{"formula": "[CrO₂(OH)₂](aq) + C₂H₅NO₂(aq) = [CrO₃(C₂H₅NO₂)](aq) + H₂O", "case": "ligand, in any protonation state: glycinate", "xc": "DLPNO-CCSD(T)/CBS//B3LYP-D4 plus ωB97M-V/SMD solvation with no outer waters", "remark": "not checked against measurements, and ωB97M-V/SMD's mean absolute error on binding constants is 9.3 log units; a large T1 diagnostic", "log10 of the equilibrium constant at 25 °C": 6.8}
{"formula": "the aqueous equilibrium [TaO(OH)3(H2O)2] + C6H13NO4 ⇌ [Ta(C6H10NO4)(OH)2(H2O)] + 3 H2O", "case": "ligand, in any protonation state: bicinate", "xc": "r2SCAN-D4/SMD//B3LYP-D4 with no outer waters", "remark": "not checked against measurements, and ωB97M-V/SMD's mean absolute error on binding constants is 9.3 log units", "log10 of the equilibrium constant at 25 °C": 10.1}
{"formula": "[TiO(OH)₄]²⁻ + C₇H₆O₃ ⇌ [Ti(C₇H₄O₃)(OH)₄]²⁻ + H₂O in water", "case": "ligand, in any protonation state: salicylate", "xc": "PBE0-D3(BJ)/SMD//B3LYP-D4 with no outer waters", "remark": "not checked against measurements, and ωB97M-V/SMD's mean absolute error on binding constants is 9.3 log units", "log10 of the equilibrium constant at 25 °C": 12.5}
{"formula": "[Mo(OH)₄(H₂O)₂](aq) + C₆H₈O₇ ⇌ [Mo(C₆H₆O₇)(OH)₂(H₂O)](aq) + 3 H₂O", "case": "ligand, in any protonation state: citrate", "xc": "PBE0-D3(BJ)/SMD//B3LYP-D4 with no outer waters", "remark": "not checked against measurements, and ωB97M-V/SMD's mean absolute error on binding constants is 9.3 log units", "log10 of the equilibrium constant at 25 °C": 13.3}
{"formula": "[Pt(OH)₄(H₂O)₂](aq) + C₃H₄N₂(aq) = [Pt(C₃H₄N₂)(OH)₄(H₂O)](aq) + H₂O", "case": "ligand, in any protonation state: pyrazole", "xc": "DLPNO-CCSD(T)/CBS//B3LYP-D4 plus ωB97M-V/SMD solvation with no outer waters", "remark": "not checked against measurements, and ωB97M-V/SMD's mean absolute error on binding constants is 9.3 log units", "log10 of the equilibrium constant at 25 °C": 10.6}
{"formula": "the aqueous equilibrium [Zr(OH)2(H2O)6]²⁺ + C6H6O3 ⇌ [Zr(C6H5O3)(OH)(H2O)4]²⁺ + 3 H2O", "case": "ligand, in any protonation state: maltolate", "xc": "ωB97M-V/SMD//B3LYP-D4 with no outer waters", "remark": "not checked against measurements, and ωB97M-V/SMD's mean absolute error on binding constants is 9.3 log units", "log10 of the equilibrium constant at 25 °C": 11.3, "standard Gibbs energy of reaction at 25 °C [kJ/mol]": -64.7}
{"formula": "[Sb(H₂PO₄)(OH)₂(H₂O)₂](aq) + H₃PO₄ ⇌ [Sb(H₂PO₄)₂(OH)(H₂O)](aq) + 2 H₂O", "case": "ligand, in any protonation state: phosphate", "xc": "ωB97M-V/SMD//B3LYP-D4 with 12 explicit outer waters", "remark": "not checked against measurements, and ωB97M-V/SMD's mean absolute error on binding constants is 2.5 log units", "log10 of the equilibrium constant at 25 °C": 2.4, "standard Gibbs energy of reaction at 25 °C [kJ/mol]": -13.7}
{"formula": "aqueous-phase ligand substitution step [TiO(H₂O)₅]²⁺ + C₆H₆O ⇄ [Ti(C₆H₅O)(OH)(H₂O)₄]²⁺ + H₂O", "case": "ligand, in any protonation state: phenolate", "xc": "ωB97M-V/C-PCM//B3LYP-D4 with no outer waters", "remark": "not checked against measurements, and ωB97M-V/SMD's mean absolute error on binding constants is 9.3 log units", "log10 of the equilibrium constant at 25 °C": -2.8}
{"formula": "displacement of 2 H₂O from [Zr(OH)₂(H₂O)₆]²⁺(aq) by C₂H₄O₂(aq) to form [Zr(C₂H₃O₂)(OH)(H₂O)₅]²⁺(aq)", "case": "ligand, in any protonation state: acetate", "xc": "ωB97M-V/SMD//B3LYP-D4 with 12 explicit outer waters", "remark": "not checked against measurements, and ωB97M-V/SMD's mean absolute error on binding constants is 2.5 log units", "log10 of the equilibrium constant at 25 °C": 3.3, "standard Gibbs energy of reaction at 25 °C [kJ/mol]": -18.9}
{"formula": "reaction [MoO₄]²⁻ + C₆H₆O₃ ⇌ [MoO₃(C₆H₅O₃)(OH)]²⁻ in aqueous solution", "case": "ligand, in any protonation state: maltolate", "xc": "LC-ωPBE-D3(BJ)/SMD//B3LYP-D4 with no outer waters", "remark": "not checked against measurements, and ωB97M-V/SMD's mean absolute error on binding constants is 9.3 log units", "log10 of the equilibrium constant at 25 °C": -7.3}
{"formula": "[Ru(OH)₄(H₂O)₂](aq) + C₂H₈O₇P₂ ⇌ [Ru(C₂H₅O₇P₂)(OH)(H₂O)₂](aq) + 3 H₂O", "case": "ligand, in any protonation state: 1-hydroxyethane-1,1-diphosphonate", "xc": "ωB97M-V/SMD//B3LYP-D4 with 12 explicit outer waters", "remark": "not checked against measurements, and ωB97M-V/SMD's mean absolute error on binding constants is 2.5 log units", "log10 of the equilibrium constant at 25 °C": 9.5, "standard Gibbs energy of reaction at 25 °C [kJ/mol]": -54.0}
{"formula": "[TeO(OH)₂(H₂O)₂](aq) + C₃H₄O₄(aq) = [Te(C₃H₃O₄)(OH)₃(H₂O)](aq) + H₂O", "case": "ligand, in any protonation state: malonate", "xc": "ωB97M-V/SMD//B3LYP-D4 with 12 explicit outer waters", "remark": "not checked against measurements, and ωB97M-V/SMD's mean absolute error on binding constants is 2.5 log units", "log10 of the equilibrium constant at 25 °C": 2.6, "standard Gibbs energy of reaction at 25 °C [kJ/mol]": -14.8}
{"formula": "[NbO(OH)₃(H₂O)₂](aq) + C₁₀H₁₆N₂O₈ ⇌ [NbO(C₁₀H₁₃N₂O₈)(H₂O)](aq) + 4 H₂O", "case": "ligand, in any protonation state: ethylenediaminetetraacetate", "xc": "ωB97M-V/SMD//B3LYP-D4 with 12 explicit outer waters", "remark": "not checked against measurements, and ωB97M-V/SMD's mean absolute error on binding constants is 2.5 log units", "log10 of the equilibrium constant at 25 °C": 9.7, "standard Gibbs energy of reaction at 25 °C [kJ/mol]": -55.3}
{"formula": "the aqueous equilibrium [NbO(O2)2(H2O)2]⁻ + H2O2 ⇌ [Nb(O2)3(H2O)2]⁻ + H2O", "case": "ligand, in any protonation state: peroxide", "xc": "PBE0-D3(BJ)/SMD//B3LYP-D4 with 12 explicit outer waters", "remark": "not checked against measurements, and ωB97M-V/SMD's mean absolute error on binding constants is 2.5 log units", "log10 of the equilibrium constant at 25 °C": 2.3}
{"formula": "the aqueous equilibrium [TaOF2(OH)2(H2O)]⁻ + HF ⇌ [TaOF3(OH)(H2O)]⁻ + H2O", "xc": "ωB97M-V/SMD//B3LYP-D4 with no outer waters", "remark": "not checked against measurements, and ωB97M-V/SMD's mean absolute error on binding constants is 9.3 log units", "log10 of the equilibrium constant at 25 °C": 9.8, "standard Gibbs energy of reaction at 25 °C [kJ/mol]": -55.9}
{"formula": "[WO(OH)₃(H₂O)₂](aq) + C₆H₈O₇ ⇌ [WO(C₆H₆O₇)(OH)(H₂O)](aq) + 3 H₂O", "case": "ligand, in any protonation state: citrate", "xc": "PBE0-D3(BJ)/SMD//B3LYP-D4 with 12 explicit outer waters", "remark": "not checked against measurements, and ωB97M-V/SMD's mean absolute error on binding constants is 2.5 log units", "log10 of the equilibrium constant at 25 °C": 6.1}
{"formula": "solution equilibrium [Ge(OH)₆]^2- + C₂H₅NO₂ <=> [Ge(C₂H₃NO₂)(OH)₄]^2- + 2 H₂O with water as the solvent", "case": "ligand, in any protonation state: acetohydroxamate", "xc": "LC-ωPBE-D3(BJ)/SMD//B3LYP-D4 with no outer waters", "remark": "not checked against measurements, and ωB97M-V/SMD's mean absolute error on binding constants is 9.3 log units", "log10 of the equilibrium constant at 25 °C": 8.8}
{"formula": "the aqueous equilibrium [Zr(C5H7O2)(OH)3(H2O)] + C5H8O2 ⇌ [Zr(C5H7O2)2(OH)2] + 2 H2O", "case": "ligand, in any protonation state: acetylacetonate", "xc": "ωB97M-V/SMD//B3LYP-D4 with 12 explicit outer waters", "remark": "not checked against measurements, and ωB97M-V/SMD's mean absolute error on binding constants is 2.5 log units", "log10 of the equilibrium constant at 25 °C": 3.4, "standard Gibbs energy of reaction at 25 °C [kJ/mol]": -19.2}
{"formula": "reaction [WO₄]²⁻ + C₂H₄O₃ ⇌ [WO₂(C₂H₂O₃)(OH)₂]²⁻ in aqueous solution", "case": "ligand, in any protonation state: glycolate", "xc": "r2SCAN-D4/SMD//B3LYP-D4 with 12 explicit outer waters", "remark": "not checked against measurements, and ωB97M-V/SMD's mean absolute error on binding constants is 2.5 log units", "log10 of the equilibrium constant at 25 °C": 4.4}
{"formula": "solution equilibrium [Sn(OH)₆]^2- + C₆H₈O₇ <=> [Sn(C₆H₅O₇)(OH)₃]^2- + 3 H₂O with water as the solvent", "case": "ligand, in any protonation state: citrate", "xc": "LC-ωPBE-D3(BJ)/SMD//B3LYP-D4 with no outer waters", "remark": "not checked against measurements, and ωB97M-V/SMD's mean absolute error on binding constants is 9.3 log units", "log10 of the equilibrium constant at 25 °C": 27.8}
{"formula": "the aqueous equilibrium [WO3(OH)]⁻ + C4H6O5 ⇌ [WO2(C4H4O5)(OH)]⁻ + H2O", "case": "ligand, in any protonation state: L-malate", "xc": "ωB97M-V/C-PCM//B3LYP-D4 with no outer waters", "remark": "not checked against measurements, and ωB97M-V/SMD's mean absolute error on binding constants is 9.3 log units", "log10 of the equilibrium constant at 25 °C": 10.5}
{"formula": "[Ge(OH)₄](aq) + C₉H₇NO(aq) = [Ge(C₉H₆NO)(OH)₃](aq) + H₂O", "case": "ligand, in any protonation state: 8-hydroxyquinolinate", "xc": "PBE0-D3(BJ)/SMD//B3LYP-D4 with 12 explicit outer waters", "remark": "not checked against measurements, and ωB97M-V/SMD's mean absolute error on binding constants is 2.5 log units", "log10 of the equilibrium constant at 25 °C": 4.9}
{"formula": "[RuO(OH)₄](aq) + C₆H₈O₇ ⇌ [RuO₂(C₆H₆O₇)(H₂O)](aq) + 2 H₂O", "case": "ligand, in any protonation state: citrate", "xc": "LC-ωPBE-D3(BJ)/SMD//B3LYP-D4 with no outer waters", "remark": "not checked against measurements, and ωB97M-V/SMD's mean absolute error on binding constants is 9.3 log units", "log10 of the equilibrium constant at 25 °C": 4.3}
{"formula": "the aqueous equilibrium [TeO(OH)2(H2O)] + C2H5NO2 ⇌ [TeO(C2H5NO2)(OH)2] + H2O", "case": "ligand, in any protonation state: glycinate", "xc": "r2SCAN-D4/SMD//B3LYP-D4 with no outer waters", "remark": "not checked against measurements, and ωB97M-V/SMD's mean absolute error on binding constants is 9.3 log units", "log10 of the equilibrium constant at 25 °C": 2.7}